Computed values

Compound & Symmetry & System & Functional & Remark & Result \\
\hline
amorphous form of Ga₂O₃ & - & O atom (of a hydroxyl; neighbours Ga at 1.91 Å (which has 5 O), Ga at 1.98 Å (6 O); H at 0.968 Å; 0.97 Å from the defect) at interstitial H (charge -1; as a hydroxyl; nearest metals Ga at 2.4 Å, Ga at 2.6 Å, Ga at 2.8 Å, Ga at 2.8 Å and Ga at 2.9 Å) & HSE06 ΔSCF on r2SCAN geometries & a learned potential made the glass; metals trap two of the electrons; without the cell's charged background, about 0.2 eV higher per unit of positive charge & XPS chemical shift ΔEb of the O 1s level relative to its mean in the defect-free film 1.25 eV \\
orthorhombic Hf0.5Zr0.5O2(100) on amorphous Al2O3 & - & O atom (bonded to 3 Al at 1.78 to 1.83 Å; 2.6 Å from the defect's centre; 2.3 Å into the amorphous Al2O3 from the interface) at an O vacancy (charge 0; at the interface) in a stack & HSE06 ΔSCF & atoms' shifts narrowly missed their lab check; one small model of the interface; the alloy is an ordered stand-in & O 1s chemical shift relative to the same atom in the absence of the defect -0.01 eV \\
amorphous SiO2 with 4.1 OH per nm² & - & O atom (bonded to H, and to Si of the surface; donating an H bond to O) of intact adsorbed OH, coverage 0.69 per nm² & r2SCAN ΔSCF on r2SCAN+rVV10 geometries & not checked against measurements; one small patch, and a learned potential made the glass; the surface is metastable, as it has a lower form; a bond of the surface opens & O 1s core-level shift with respect to O bound to 2 H atoms in gaseous H₂O -2.10 eV; initial-state part of BE(O 1s) − BE(1s of O bonded to 2 H in H₂O gas) -0.19 eV; final-state contribution to the O 1s core-level shift relative to O bonded to 2 H in gas-phase H₂O -1.91 eV \\
amorphous In-Ga-Zn-O (In:Ga:Zn = 1:4:1) & - & O atom (neighbours Ga at 1.84 Å (which has 4 O), Ga at 1.87 Å (4 O), Zn at 2.00 Å (4 O), In at 2.34 Å (5 O)), pristine, quenched model 5 & r2SCAN ΔSCF & not checked against measurements; a learned potential made the glass & XPS chemical shift ΔEb of the O 1s level relative to its mean in the defect-free film 0.93 eV \\
α-quartz GeO2 & P3121 & Hf on Ge's site next to a vacancy of Ge, charge 0, atom: O with 2 O at 1.41 to 1.50 Å and 1 Hf at 2.74 Å, part of the defect & HSE06 ΔSCF on r2SCAN geometries & such values missed their lab check & O 1s BE shift vs. pristine crystal 3.85 eV \\
Rh(111) (clean surface) & - & O atom (in CH2O; bonded to C, and to 2 Rh of the surface) of the adsorbed product of the step OMe* → H2C=O* + H* (earlier: OMe is adsorbed alone), θ = 1.01 nm⁻² & PBEsol ΔSCF on r2SCAN+rVV10 geometries & not checked against measurements; the product may have lower forms & core-level O 1s binding-energy shift (relative to O bonded to H and C in gaseous MeOH, after adding the adsorbate-free surface's work function) -3.15 eV \\
m-HfO₂(001) on a-SiO₂ & - & O atom (bonded to 4 Hf at 2.12 to 2.31 Å; 2.5 Å from the defect's centre; 5.2 Å into the monoclinic HfO2 from the interface) at an O vacancy (charge 0; 5.9 Å into the monoclinic HfO2 from the interface) in a stack & PBEsol ΔSCF on HSE06 geometries & atoms' shifts narrowly missed their lab check; one small model of the interface & O 1s chemical shift relative to the same atom in the absence of the defect 0.09 eV; ΔEB^initial(O 1s) vs. the same atom without the defect 0.19 eV; screening part of the defect-induced O 1s core-level shift (same atom, with vs. without the defect) -0.10 eV \\
amorphous Ga-Zn oxide (Ga:Zn = 1:1) & - & O atom (of those within 4 Å) whose 1s level changes most at an O vacancy (charge 0) & r2SCAN ΔSCF & not checked against measurements; a learned potential made the glass; some sites include a lasting rearrangement of the glass & average O 1s chemical shift for oxygen bonded to 3 Ga (4 sites, relative to the mean oxygen binding energy in the defect-free film) 0.21 eV; mean core-level binding-energy shift ΔEB of O 1s (6 sites bonded to 1 Ga and 2 Zn, zero at the O average of the defect-free film) -0.59 eV; mean core-level binding-energy shift ΔEB of O 1s (5 sites bonded to 1 Ga and 3 Zn, zero at the O average of the defect-free film) -0.14 eV \\
amorphous Ga-Zn oxide (Ga:Zn = 5:1) & - & O atom (neighbours Ga at 1.87 Å (which has 4 O), Ga at 1.88 Å (5 O), Ga at 1.98 Å (4 O); 2.66 Å from the defect) at interstitial H (charge -1; as H on metal; nearest metals Ga at 1.5 Å, Ga at 2.4 Å, Ga at 2.6 Å, Ga at 3.0 Å and Ga at 3.1 Å) & HSE06 ΔSCF on r2SCAN geometries & not checked against measurements; a learned potential made the glass; usually not the lowest form at this charge; without the cell's charged background, about 0.2 eV higher per unit of positive charge & XPS chemical shift ΔEb of the O 1s level relative to its mean in the defect-free film -0.61 eV \\
SiO2 on 4H-SiC(11-20) & - & O atom (bonded to 1 C at 1.48 Å and 1 Si at 1.70 Å with an angle of 119°; 2.6 Å from the defect's centre; 0.9 Å into the amorphous SiO2 from the interface) at an O vacancy (charge 0; 3.1 Å into the amorphous SiO2 from the interface) in a stack & PBEsol ΔSCF on HSE06 geometries & atoms' shifts narrowly missed their lab check; one small model of the interface & O 1s chemical shift relative to the same atom in the absence of the defect -0.20 eV; ΔEB^initial(O 1s) vs. the same atom without the defect -0.01 eV; screening part of the defect-induced O 1s core-level shift (same atom, with vs. without the defect) -0.19 eV \\
amorphous In-Ga-Zn-O (In:Ga:Zn = 10:1:1) & - & O atom (of a hydroxyl; neighbours Zn at 2.02 Å (which has 4 O), In at 2.31 Å (6 O), In at 2.33 Å (6 O); H at 0.968 Å; 0.97 Å from the defect) at an O vacancy holding two H (charge +2; as one H on metal and a hydroxyl; the missing O was bonded to 2 Ga and 1 Zn; nearest metals Ga at 1.8 Å, Zn at 1.9 Å, Ga at 2.8 Å, Ga at 3.2 Å and In at 3.5 Å) & LAK ΔSCF on r2SCAN geometries & a learned potential made the glass; without the cell's charged background, about 0.2 eV higher per unit of positive charge & XPS chemical shift ΔEb of the O 1s level relative to its mean in the defect-free film 1.97 eV \\
Al₂O₃/Al₀.₂₅Ga₀.₇₅N(0001) interface & - & O atom (bonded to 3 Al at 1.76 to 2.08 Å; 2.8 Å from the defect's centre; 5.1 Å into the amorphous Al2O3 from the interface at the Ga face (0001) of Al0.25Ga0.75N) at an O vacancy (charge 0; 3.6 Å into the amorphous Al2O3 from the interface at the Ga face (0001) of Al0.25Ga0.75N) in a stack & HSE06 ΔSCF & atoms' shifts narrowly missed their lab check; one small model of the interface; the glass has partly ordered & oxygen 1s binding energy minus its average over the interior of the amorphous Al₂O₃ lacking the defect -0.72 eV \\
bare monoclinic ZrO2(-111) & - & O atom (in C3H9OSi; bonded to Si, and to Zr of the surface) of reacted SiMe3(OH) (split into C3H9OSi (on Zr) and H (on O)), coverage 0.75 per nm² & HSE06 ΔSCF on r2SCAN+rVV10 geometries & not checked against measurements; other products may be lower & core-level O 1s binding-energy shift (relative to O bonded to H and Si in gaseous SiMe3(OH)) -3.00 eV \\
amorphous indium-gallium oxide (1:2 In:Ga) & - & O atom (neighbours Ga at 1.83 Å (which has 4 O), In at 2.12 Å (5 O), In at 2.17 Å (5 O); 2.51 Å from the defect) at an O vacancy holding one H (charge +1; as H on metal; the missing O was bonded to 2 In and 1 Ga; nearest metals Ga at 1.7 Å, In at 2.1 Å, In at 2.3 Å, Ga at 3.4 Å and Ga at 3.5 Å) & r2SCAN ΔSCF & not checked against measurements; a learned potential made the glass; without the cell's charged background, about 0.2 eV higher per unit of positive charge & XPS chemical shift ΔEb of the O 1s level relative to its mean in the defect-free film 0.01 eV \\
SiO₂ on InGaZnO₄ (both amorphous, model 2) & - & O atom (bonded to 1 H at 0.97 Å, 2 Zn at 1.97 to 2.00 Å and 1 In at 2.44 Å; bonded to the added H; 1.1 Å into the amorphous InGaZnO4 from the interface) at an O vacancy with added H (charge +3; 0.3 Å into the amorphous InGaZnO4 from the interface) in a stack & PBEsol ΔSCF on HSE06 geometries & atoms' shifts narrowly missed their lab check; one small model of the interface; includes a wider rearrangement of the stack; atoms move off their sites; the passivant doesn't stay bonded at the defect & oxygen 1s binding energy minus its average over the interior of the amorphous InGaZnO₄ lacking the defect 2.71 eV; initial-state contribution to the O 1s core-level shift relative to the mean line position inside defect-free amorphous InGaZnO₄ 1.88 eV; final-state relaxation component of the oxygen 1s photoemission shift from the average line inside the amorphous InGaZnO₄ before the defect is introduced 0.83 eV \\
monoclinic HfO₂(001) after amination, with bridge-bonded NH₂ at 3.8 nm⁻² and bridge-bonded OH at 3.8 nm⁻² & - & O atom (in ClMoO2; bonded to Mo) of the adsorbed product of the step N-H* + MoO2Cl2 → N-MoO2Cl* + HCl, θ = 0.95 nm⁻² & r2SCAN ΔSCF on r2SCAN+rVV10 geometries & its lab check passed, but had no case like this; the surface is metastable, as it has a lower form; the product may have lower forms & O 1s CLS relative to the substrate component 0.63 eV; relaxation contribution to the O 1s chemical shift with respect to the substrate peak -0.32 eV \\
all-amorphous Al₂O₃-on-InGa₃Zn₂O₈ stack & - & O atom (bonded to 2 Al at 1.80 to 1.88 Å, 1 Ga at 1.86 Å and 1 Zn at 1.99 Å; 4.6 Å from the defect's centre; 0.1 Å into the amorphous Al2O3 from the interface) at an O vacancy (charge +2; 0.2 Å into the amorphous InGa3Zn2O8 from the interface) in a stack & r2SCAN ΔSCF on HSE06 geometries & atoms' shifts narrowly missed their lab check; one small model of the interface; includes a wider rearrangement of the stack & O 1s chemical shift relative to the same atom in the absence of the defect 1.13 eV \\
cubic diamond (C) & - & O-Be pair (O_C–Be_C), charge 0, atom: O with 3 C at 1.59 to 1.60 Å and 1 Be at 1.68 Å, part of the defect & HSE06 ΔSCF on r2SCAN geometries & such values missed their lab check; one k-point can split like atoms by about 0.3 eV & O 1s core-level shift with respect to the oxygen interstitial in the 0 charge state 3.20 eV \\
bare Au(111) & - & O atom (in ClMoO2; bonded to Mo; one of 2 alike) of the adsorbed product of the step MoO2Cl2 → MoO2Cl* + Cl*, coverage 0.86 per nm² & r2SCAN ΔSCF on r2SCAN+rVV10 geometries & not checked against measurements; the real surface's full reconstruction is left out; the product may have lower forms & O 1s binding energy shift relative to O bonded to Mo in gas-phase MoO₂Cl₂ (work function of the adsorbate-free surface added) -3.47 eV; O 1s BE shift, initial-state part (adsorbate-free surface WF added, reference: O bonded to Mo in gas-phase MoO₂Cl₂) -0.50 eV; O 1s BE shift due to final-state effects, referenced to O bound to Mo in MoO₂Cl₂ vapor (WF of the adsorbate-free surface added to the BE) -2.97 eV \\
hexagonal La₂O₃ & - & vacancy-Y pair (V_La–Y_La), charge -3, atom: O with 1 Y at 2.19 Å and 2 La at 2.28 Å, 2.2 Å from the defect & PBEsol ΔSCF on r2SCAN geometries & such values missed their lab check & ΔEB(O 1s) relative to the same site in the perfect lattice -0.64 eV; O 1s XPS chemical shift vs. the mean of all oxygen sites in the defect-free crystal -0.51 eV \\
SiO₂/Si(001) (model 3) & - & O atom (bonded to 2 Si at 1.61 to 1.62 Å with an angle of 155°; 4.2 Å from the defect's centre; 0.3 Å into the amorphous SiO2 from the interface) at a Si vacancy with added 4 H (charge 0; 3.4 Å into the Si from the interface) in a stack & PBEsol ΔSCF on HSE06 geometries & atoms' shifts narrowly missed their lab check; one small model of the interface & O 1s chemical shift relative to the same atom in the absence of the defect 0.04 eV; ΔEB^initial(O 1s) vs. the same atom without the defect -0.01 eV; screening part of the defect-induced O 1s core-level shift (same atom, with vs. without the defect) 0.05 eV \\
amorphous indium-zinc oxide (2:1 In:Zn) & - & O atom (neighbours Zn at 1.94 Å (which has 4 O), In at 2.05 Å (4 O), In at 2.10 Å (5 O); 3.28 Å from the defect) at an O vacancy holding one H (charge +1; as H on metal; the missing O was bonded to 1 In and 2 Zn; nearest metals Zn at 1.9 Å, In at 1.9 Å, Zn at 2.4 Å, In at 3.4 Å and In at 3.5 Å) & r2SCAN ΔSCF & not checked against measurements; a learned potential made the glass; without the cell's charged background, about 0.2 eV higher per unit of positive charge & XPS chemical shift ΔEb of the O 1s level relative to its mean in the defect-free film -0.18 eV \\
bare Cu(111) & - & O atom (in CO; bonded to C) of reacted Fe(CO)5 (split into C4FeO4 (on Cu) and CO (on Cu)), coverage 1.14 per nm² & r2SCAN ΔSCF on r2SCAN+rVV10 geometries & not checked against measurements; other products may be lower & ΔEB(O 1s) + Φ(adsorbate-free surface), relative to the average over 5 O bonded to C in gaseous Fe(CO)₅ -3.85 eV; initial-state part of the O 1s shift (relative to O bonded to C in gaseous Fe(CO)5, a mean over 5 such atoms, after adding the adsorbate-free surface's work function) -0.34 eV; final-state (screening) part of the O 1s shift (relative to O bonded to C in gaseous Fe(CO)5, a mean over 5 such atoms, after adding the adsorbate-free surface's work function) -3.51 eV \\
amorphous indium-gallium oxide (1:1 In:Ga) & - & O atom (neighbours In at 2.07 Å (which has 6 O), In at 2.16 Å (6 O), In at 2.19 Å (5 O), In at 2.21 Å (5 O)), pristine, quenched model 7 & HSE06 ΔSCF on r2SCAN geometries & not checked against measurements; a learned potential made the glass & XPS chemical shift ΔEb of the O 1s level relative to its mean in the defect-free film 0.20 eV \\
bare Ge(100), with buckled dimers (p(2×2)) & - & O atom (in C4H10AlO; bonded to C and Al, and to Ge of the surface) of the adsorbed product of the step AlMe2(OiPr) → AlMe(OiPr)* + Me*, coverage 0.78 per nm² & HSE06 ΔSCF on r2SCAN+rVV10 geometries & not checked against measurements; the product may have lower forms & shift in oxygen 1s binding energy from that of oxygen bonded to carbon and aluminum in dimethylaluminium isopropoxide vapour 0.34 eV \\
β-Si3N4(0001) with 6.0 NH2 and 6.0 NH per nm² & - & O atom (in a molecule with no bond to the surface; bonded to C; one of 6 alike) of intact adsorbed dicobalt hexacarbonyl tert-butylacetylene, coverage 0.67 per nm² & r2SCAN ΔSCF on r2SCAN+rVV10 geometries & not checked against measurements; less sure, as electrons probably drifted into a level that the hole pulls down & core-level O 1s binding-energy shift (relative to O bonded to C in gaseous CCTBA) -1.01 eV; final-state (screening) part of the O 1s shift (relative to O bonded to C in gaseous CCTBA) -0.79 eV \\
SiO₂/GaN(11̄00) interface & - & O atom (bonded to 1 Si at 1.58 Å and 1 Ga at 1.79 Å with an angle of 124°; 4.6 Å from the defect's centre; 0.6 Å into the amorphous SiO2 from the interface) at an O vacancy (charge 0; 1.4 Å into the amorphous SiO2 from the interface) in a stack & r2SCAN ΔSCF on HSE06 geometries & atoms' shifts narrowly missed their lab check; one small model of the interface & O 1s chemical shift relative to the same atom in the absence of the defect -0.07 eV \\
amorphous In-Zn oxide (In:Zn = 1:1) & - & O atom (neighbours In at 2.04 Å (which has 5 O), In at 2.12 Å (5 O), In at 2.27 Å (6 O); 3.03 Å from the defect) at an O vacancy (charge +2; the missing O was bonded to 4 In; nearest metals In at 2.6 Å, In at 2.7 Å, In at 2.7 Å, In at 2.8 Å and Zn at 3.4 Å) & LAK ΔSCF on r2SCAN geometries & not checked against measurements; a learned potential made the glass; includes a lasting rearrangement of the glass; without the cell's charged background, about 0.2 eV higher per unit of positive charge & XPS chemical shift ΔEb of the O 1s level relative to its mean in the defect-free film 0.25 eV \\
HfO₂ film on the Si(001) substrate & - & added O atom (bonded to 1 H at 0.98 Å and 1 Si at 1.64 Å with an angle of 115°; 0.6 Å into the amorphous HfO2 from the interface) at a Si dangling bond (backed by two Si and one O) with added OH (charge 0; 0.4 Å into the amorphous HfO2 from the interface) in a stack & r2SCAN ΔSCF on HSE06 geometries & atoms' shifts narrowly missed their lab check; one small model of the interface & oxygen 1s binding energy minus its average over the interior of the amorphous HfO₂ lacking the defect 1.22 eV \\
rutile TiO2 & P42/mnm & F on O's site next to a vacancy of Ti, charge -3, atom: O with 2 Ti at 1.81 to 1.82 Å, 2.0 Å from the defect & r2SCAN ΔSCF & such values missed their lab check & O 1s BE shift vs. pristine crystal -0.24 eV; initial-state contribution to the O 1s core-level shift relative to the perfect crystal -0.12 eV; final-state term of the O 1s CLS (referenced to the defect-free bulk) -0.12 eV \\